DFT results

transition-state theory on ωB97M-V//r²SCAN+rVV10 gives the reaction O-H* + Ru(EtCp)2 → O-Ru(EtCp)* + EtCpH (Ru(EtCp)2 = bis(ethylcyclopentadienyl)ruthenium) at a full inhibitor layer of CF3COOH (bound by CF3COOH + OH* → C2O2F3* + H2O; 3.4 per nm²), less one molecule per cell, on amorphous SiO2 surface bearing 4.1 OH groups per nm² (1.45 nm² cell, gas at 10 Pa) (remark: not checked against measurements; one patch of a glass that a learned potential made; the separated products may be too high; the slab has a lower form; with estimated vibrations) a lg(k_des/s⁻¹) for gaseous product desorption, T = 250 °C of 12.5. transition-state theory on optB88-vdW//r²SCAN+rVV10 predicts that the reaction C2H3O2* + H2 → AcOH + H* at a full inhibitor layer of acetic acid (bound by AcOH → C2H3O2* + ½ H2; 7.2 per nm²) on bare Pt(111) (1.67 nm² cell, gas at 10 Pa) (remark: r2SCAN+rVV10 missed its lab check on layers' densities and losses; a bond of the adsorbed molecule is much longer than in the gas) has a log10(net TOF / s⁻¹) at 150 °C, without competing reactions of -0.9, a log10(net TOF / s⁻¹) at 250 °C, without competing reactions of -0.2, a log10(net TOF / s⁻¹) at 350 °C, without competing reactions of 0.3 and a log10(net TOF / s⁻¹) at 450 °C, without competing reactions of 0.7. transition-state theory on r²SCAN+rVV10 gives tricarbonyl(trimethylenemethane)ruthenium adsorbed on a full inhibitor layer of butylphosphonic acid (bound by BuPO3H2 + OH* → PC4H10O3* + H2O; 4.7 per nm²) on amorphous Ta2O5 with 4.7 OH per nm² (1.27 nm² cell, gas at 10 Pa) (remark: not checked against measurements; one patch of a glass that a learned potential made; the slab has a lower form; with estimated vibrations) a log₁₀ of the equilibrium fractional surface coverage of the undissociated molecule at 250 °C, reactions excluded of -9.2. transition-state theory on r²SCAN+rVV10 gives the reaction Ru(EtCp)2 → C14H17Ru* + H* (by C-H scission, with the H going to the surface's O; Ru(EtCp)2 = bis(ethylcyclopentadienyl)ruthenium) on (110) face of tungsten with a half monolayer of atomic oxygen adsorbed in threefold hollow positions (2×1 periodicity) (1.13 nm² cell, gas at 10 Pa) (remark: this method missed its lab check on sticking probabilities; the product can fall back, so it assumes a further step that takes 1 s; with estimated vibrations) a log10(net TOF / s⁻¹) at 150 °C, without competing reactions of -3.7, a log10(net TOF / s⁻¹) at 250 °C, without competing reactions of -5.7, a log10(net TOF / s⁻¹) at 350 °C, without competing reactions of -7.0 and a log10(net TOF / s⁻¹) at 450 °C, without competing reactions of -8.0. optB88-vdW//r²SCAN+rVV10 gives the reaction Mo(cht)(CO)3 → Mo(cht)(CO)2* + CO* (and then CO leaves to the gas; Mo(cht)(CO)3 = tricarbonyl(cycloheptatriene)molybdenum) at a full inhibitor layer of acetylacetone (enol) (bound by Hacac → C5H7O2* + ½ H2; 3.4 per nm²), less one molecule per cell, on clean TiN(100) (1.78 nm² cell) (remark: not checked against measurements; a spectator ligand has slipped on or left its metal) an E_TS relative to the separated reactants of 0.51 eV, a transition-state energy relative to the adsorbed state of 1.19 eV, a change in transition-state energy on inhibition, inhibited minus uninhibited, most favourable site on each surface of 1.35 eV, an energy change of reaction from isolated reactants to adsorbed products of -0.03 eV and a reaction energy including product desorption, relative to the separated reactants of 0.91 eV. transition-state theory on optB88-vdW//r²SCAN+rVV10 predicts that the reaction HfCl4 → HfCl3* + Cl* at a full inhibitor layer of thiophene (bound by thiophene → C4H3S* + ½ H2; 4.7 per nm²), less one molecule per cell, on bare Cu(111) (1.48 nm² cell, gas at 10 Pa) (remark: not checked against measurements; an unconfirmed saddle; the inhibitors move aside, over an unknown barrier; the product can fall back, so it assumes a further step that takes 1 s; with estimated vibrations) has a log10(net TOF / s⁻¹) at 150 °C, without competing reactions of -8.8, a log10(net TOF / s⁻¹) at 250 °C, without competing reactions of -9.5 and a log10(net TOF / s⁻¹) at 350 °C, without competing reactions of -9.9. r²SCAN+rVV10 gives the reaction Hf(NMe2)4 → C8H23HfN4* + H* (by C-H scission; Hf(NMe2)4 = tetrakis(dimethylamido)hafnium) at a full inhibitor layer of p-toluidine (bound by toluidine → C7H8N* + ½ H2; 1.9 per nm²) on clean Ru(0001) (1.57 nm² cell) (remark: an unconfirmed saddle) a Bader charge on the reacting C atom in the transition state of 0.42 e and a Bader charge on the reacting H atom in the transition state of -0.20 e. rev-vdW-DF2//r²SCAN+rVV10 gives the reaction C2H5S* → C2H5* + S* at a full inhibitor layer of diethyl disulfide (bound by Et2S2 → 2 C2H5S*; 2.6 per nm²) on bare Mo(110) (1.54 nm² cell) (remark: r2SCAN+rVV10 missed its lab check on layers' densities and losses; the products may lie far above their lowest places) a reaction energy to the adsorbed products of -0.61 eV. transition-state theory on ωB97M-V//r²SCAN+rVV10 predicts that the reaction Ru(acac)2(CO)2 → RuC12H14O6* (in which the surface's Si-N bond parts; Ru(acac)2(CO)2 = bis(acetylacetonato)dicarbonylruthenium) on amorphous Si3N4 film surface with NH2 and NH site densities of 4.3 and 4.3 nm⁻², respectively (2.33 nm² cell, gas at 10 Pa) (remark: r2SCAN+rVV10 missed its lab check on sticking probabilities; its edge-sharing tetrahedra may be unusually reactive; one patch of a glass that a learned potential made; the product can fall back, so it assumes a further step that takes 1 s; the slab has a lower form) has a log10(net TOF / s⁻¹) at 150 °C, without competing reactions of -8.1, a log10(net TOF / s⁻¹) at 250 °C, without competing reactions of -9.4, a log10(net TOF / s⁻¹) at 350 °C, without competing reactions of -10.5 and a log10(net TOF / s⁻¹) at 450 °C, without competing reactions of -11.3. rev-vdW-DF2//r²SCAN+rVV10 predicts that the reaction MoO2Cl2 → MoO2Cl* + Cl* at a full inhibitor layer of butanethiol (bound by BuSH + OH* → C4H9S* + H2O; 3.8 per nm²) on hydroxylated (-111) surface of monoclinic HfO2 with terminal and bridging OH coverages of 2.3 and 2.3 nm⁻², respectively (1.31 nm² cell) (remark: not checked against measurements; in the adsorbed product the ligand only bridges to the surface) has an energy change of reaction from isolated reactants to adsorbed products of -1.07 eV. ωB97M-V//r²SCAN+rVV10 predicts that the reaction Ru(C6H6)(chd) → Ru(C6H6)* + chd (Ru(C6H6)(chd) = (benzene)(1,3-cyclohexadiene)ruthenium) on hydroxylated ZrO2(-111) in the monoclinic phase, with 4.5 bridging OH/nm² (1.33 nm² cell) (remark: not checked against measurements) has an energy change of reaction from isolated reactants to adsorbed products of 0.35 eV, a reaction energy including product desorption, relative to the separated reactants of 1.11 eV, a ΔE_rxn (separated reactants → separated products, surface annealed) of 0.83 eV and a ΔE_des (gaseous product) of 0.77 eV. rev-vdW-DF2//r²SCAN+rVV10 predicts that bis(ethylcyclopentadienyl)ruthenium adsorbed on GaN(0001) with 75% of the surface Ga atoms bearing OH and 25% bearing H2O (1.05 nm² cell) (remark: not checked against measurements; the polar slab has an unscreened field; the slab has a lower form) has an adsorption energy of the intact molecule, negative when bound of -0.68 eV. transition-state theory on rev-vdW-DF2//r²SCAN+rVV10 predicts that the reaction Hf(NMe2)4 → C8H23HfN4* + H* (by C-H scission; Hf(NMe2)4 = tetrakis(dimethylamido)hafnium) at a full inhibitor layer of bis(dimethylamino)dimethylsilane (bound by SiMe2(NMe2)2 → SiC4H12N* + C2H6N*; 1.3 per nm²) on bare TiSi2(001) in the C54 phase (1.57 nm² cell, gas at 10 Pa) (remark: not checked against measurements; a product has no bond to the surface, and might desorb; assumes that the H is carried off; the slab has a lower form; with estimated vibrations) has a log10(net TOF / s⁻¹) at 150 °C, without competing reactions of -17.9, a log10(net TOF / s⁻¹) at 250 °C, without competing reactions of -15.9 and a log10(net TOF / s⁻¹) at 350 °C, without competing reactions of -14.6. r²SCAN+rVV10 gives the reaction O-H* + Hf(NMe2)4 → O-Hf(NMe2)3* + HNMe2 (Hf(NMe2)4 = tetrakis(dimethylamido)hafnium) at a full inhibitor layer of aniline (bound by aniline + OH* → C6H6N* + H2O; 3.3 per nm²), less one molecule per cell, on hydroxylated hexagonal La2O3(0001), with 10.0 OH per nm² (1.20 nm² cell) (remark: the slab has a lower form; the surface has many forms, and lower ones may exist) a reacting H···N separation at the transition state of 1.30 Å, a reacting Hf···O separation at the transition state of 2.22 Å, a reacting O···H separation at the transition state of 1.21 Å and a reacting Hf···N separation at the transition state of 2.24 Å. transition-state theory on r²SCAN+rVV10 (no better than guessing on published processes) predicts that the initial uptake of bis(ethylbenzene)molybdenum with no inhibitor on bare Mo(110) versus chlorinated monoclinic HfO2(-111), with 2.3 terminal Cl and 6.9 bridging Cl per nm² (precursor at 10 Pa) (remark: this method missed its lab check on sticking probabilities; first steps on ideal surfaces, not a film's selectivity; this approach missed its lab check on selectivity; uptake on Mo(110) may be too high; uptake on chlorinated HfO2 may be too low) has a log₁₀ of the Mo(110)-to-chlorinated HfO2 uptake rate ratio at 150 °C of 15.0, a log₁₀ of the Mo(110)-to-chlorinated HfO2 uptake rate ratio at 250 °C of 13.0 and a log₁₀ of the Mo(110)-to-chlorinated HfO2 uptake rate ratio at 350 °C of 11.6. transition-state theory on optB88-vdW//r²SCAN+rVV10 (no better than guessing on published processes) predicts that the initial uptake of tetrakis(ethylmethylamido)hafnium with no inhibitor on bare Cu(111) versus hydroxylated wurtzite ZnO(0001), with 5.6 bridging OH per nm² (precursor at 10 Pa) (remark: r2SCAN+rVV10 missed its lab check on sticking probabilities; first steps on ideal surfaces, not a film's selectivity; this approach missed its lab check on selectivity; uptake on Cu(111) may be too high; uptake on ZnO may be too high) has a log10 of the ratio of the uptake rate on Cu(111) to that on ZnO at 150 °C of 0.0, a log10 of the ratio of the uptake rate on Cu(111) to that on ZnO at 250 °C of 0.0 and a log10 of the ratio of the uptake rate on Cu(111) to that on ZnO at 350 °C of -0.3. transition-state theory on HSE06-D3(BJ)//r²SCAN+rVV10 predicts that the reaction RuH(dmpd)* + H2 → RuH2* + Hdmpd on Si(100)-(2×1), with one H on each dimer atom, carrying the product of Si-H* + Ru(dmpd)2 → Si-Ru(dmpd)* + Hdmpd (with further changes of bonds) (1.18 nm² cell, gas at 10 Pa) (remark: not checked against measurements; a higher saddle may lie on the way; includes a rearrangement of the surface; other bonds change too; the precursor's own reaction is doubtful) has an Arrhenius activation energy of the reaction from the adsorbed state at 250 °C of 1.15 eV, a log k (base 10, k in s⁻¹) for the surface reaction from the adsorbed state at 250 °C of 3.7 and a log₁₀ of the forward reaction rate per surface site (s⁻¹) at 250 °C, back reaction ignored of -5.7. r²SCAN+rVV10 predicts that H2 adsorbed on AlN(0001) with every outermost Al atom capped by NH2 or NH3 in a 3:1 ratio, after MoO2Br2 reacts at N-H* to give N-MoO2Br* and HBr (1.00 nm² cell) (remark: the polar slab has an unscreened field; the precursor's own reaction is doubtful) has a shift in the slab cell's dipole moment caused by adsorption (positive end towards vacuum counted as positive) of 0.01 e Å, a zero-point energy correction to the adsorption energy of 0.05 eV and an entropy of adsorption in the harmonic approximation at 250 °C and 1 bar of -70 J/(mol K). transition-state theory on HSE06-D3(BJ)//r²SCAN+rVV10 gives the reaction Ge-H* + MoF6 → Ge-F* + MoHF5 on H-passivated Ge(100)-2×1 with each dimer atom bonded to one H (1.28 nm² cell, gas at 10 Pa) (remark: r2SCAN+rVV10 missed its lab check on sticking probabilities; a higher saddle may lie on the way; an electron probably moves on adsorption; its electronic state is in doubt; the path was followed in a higher electronic state) an Arrhenius activation energy of the reaction from the adsorbed state at 250 °C of 1.01 eV and a log k (base 10, k in s⁻¹) for the surface reaction from the adsorbed state at 250 °C of 1.3.